tetragonal BeMgSe2(102) in I-42d by r2SCAN+rVV10 → ionization energy 6.33 eV
rhombohedral HfNa8O6(0001) in R-3 by r2SCAN → ionization energy 2.62 eV